Simulation summary

non-crystalline InGaZnO4, In atom (neighbours O at 2.07, 2.08, 2.16, 2.21 and 2.29 Å; nearest metal Zn at 3.01 Å; 4.02 Å from the defect) at an O vacancy (charge +1; the missing O was bonded to 2 In and 2 Zn; nearest metals Zn at 1.9 Å, In at 2.1 Å, In at 2.4 Å, Ga at 3.0 Å and Zn at 3.4 Å) / r2SCAN meta-GGA (remark: not checked against measurements; a learned potential made the glass; it may ionize in a larger cell; this method's Ga and In couplings were 30 to 70% too small in two measured radicals; the isotropic part lacks core polarization; this form is never the stable one in HSE06) / isotropic ¹¹⁵In hyperfine coupling: 155 MHz / principal ¹¹⁵In hyperfine value (smallest in size): 154 MHz / principal ¹¹⁵In hyperfine value (middle in size): 155 MHz / principal ¹¹⁵In hyperfine value (largest in size): 157 MHz